DFT results

S solute at the Σ7(321)[1̄11] STGB of fcc Cu (one solute atom per 0.96 nm²) was studied in GGA-PBEsol (remark: only its sign in r2SCAN was checked against measurements), where its ΔW_sep per solute atom (Rice-Wang), as-cleaved solute site, negative for embrittlement equals -1.35 eV.
Within rev-vdW-DF2//r2SCAN+rVV10, the reaction O-H* + Hf(MeCp)2Me2 → O-Hf(MeCp)Me2* + MeCpH (Hf(MeCp)2Me2 = dimethylbis(methylcyclopentadienyl)hafnium) at a full inhibitor layer of (dimethylamino)trimethylsilane (bound by SiMe3(NMe2) + H* → SiC3H9* + C2H7N; 2.5 per nm²), less one molecule per cell, on amorphous HfO₂ surface with an OH density of 6.7 nm⁻² (1.19 nm² cell) (remark: not checked against measurements; one patch of a glass that a learned potential made) is found to have an E_TS − E(separated reactants) of 1.81 eV, an activation barrier relative to the adsorbed state of 2.70 eV, a shift of the transition-state energy by the inhibitor, inhibited less uninhibited surface, each at its best site of 1.68 eV, a ΔE, separated reactants → adsorbed products of -0.47 eV and an E(separated products) − E(separated reactants) of 0.01 eV.
An O atom (bonded to 3 Ga; 1.75 Å from the defect) at interstitial H (charge +1; as a hydroxyl; nearest metals In at 2.4 Å, In at 2.6 Å, Ga at 2.6 Å, Ga at 2.6 Å and Zn at 2.7 Å) in amorphous In-Ga-Zn-O (In:Ga:Zn = 3:2:1) was studied in r²SCAN (remark: not checked against measurements; a learned potential made the glass; without the cell's charged background, about 0.2 eV higher per unit of positive charge; with the core hole its sign may differ), where its initial-state contribution to the O 1s binding energy shift from the average over O atoms in the defect-free film equals 0.65 eV and its initial-state O 1s core-level binding energy shift relative to the same atom in the defect-free structure equals 0.20 eV.
Within GGA-PBEsol, the band of the bend of CH bonded to two C and Hf (mixed with the C-C stretch of CH bonded to two C and Hf; the 3rd highest in wavenumber of 5 such; 2 modes per cell) at the reacting site after the step O-H* + Hf(MeCp)2Me(OMe) → O-Hf(MeCp)2(OMe)* + CH4 on α-cristobalite SiO₂(101) surface with 4.9 single silanol groups per nm² (1.6 nm² cell) (remark: such values missed their lab check in r2SCAN+rVV10; the product may have lower forms) is found to have an intensity-weighted ⟨ν̃_harm⟩ of 928 cm^-1.
Within HSE, polar orthorhombic (Pca21) Hf0.5Zr0.5O2 with La on 6.25% of the cation sites, Ge on 3.12% of the cation sites and compensating vacancies on 1.56% of the O sites (stress-free, one quasi-random Zr15Hf14La2GeO63 cell, single domain, axis 1 the long one and 3 along the polarization as counted from fluorite) (remark: not checked against measurements) is found to have a piezoelectric constant e33 of -1.13 C/m², a piezoelectric constant e31 of -1.71 C/m², a piezoelectric constant e32 of -1.30 C/m², a piezoelectric constant e15 of -0.21 C/m² and a piezoelectric constant e24 of 0.61 C/m².
perovskite SrTiO3 with 1 Ba for Sr in 4 formula units ((001) film clamped to the lattice of SrVO3, space group Cmm2, pseudocubic axes a ≤ b, single domain at 0 K and fixed strain) was studied in GGA-PBEsol (remark: the same calculation in r2SCAN+rVV10 missed its lab check; for one orientation of the dopants; the cell is polar, so this may be a frozen ferroelectric's response; r2SCAN+rVV10 missed a lab check of how strain shifts anatase's soft mode; omits the quantum motion that keeps real SrTiO3 non-polar), where its out-of-plane induced polarization at 1 MV/cm (softer sense) equals 3.45 μC/cm² and its out-of-plane energy storage density at 1 MV/cm (softer polarity) equals 1.75 J/cm³.
Within r2SCAN+rVV10, an O atom (in OH; bonded to H, and to 2 Mo of the surface) of reacted MeSO3H (split into CH3OS (on Mo), O (on Mo) and OH (on Mo)) on pristine Mo(110) (coverage 0.89 per nm²) (remark: other products may be lower) is found to have an O–H bond length of 0.97 Å, an O–Mo(surf) bond length of 2.12 Å and a vertical position with respect to the top non-H surface atom prior to adsorption of 1.7 Å.
the reaction Ru(cymene)(tmm)* → Ru(CH2C(CH)CH2)(cymene)* + H* on Ru(0001) precovered with 10.1 H per nm² (1.59 nm² cell, cymene: p-cymene, tmm: trimethylenemethane) was studied in RPBE//rev-vdW-DF2 (remark: the search may have missed a lower arrangement of the layer; the reactant is unbound in this method, so this means little; the top lies below the separated reactants or products), where its forward activation barrier from the adsorbed reactant equals -0.45 eV.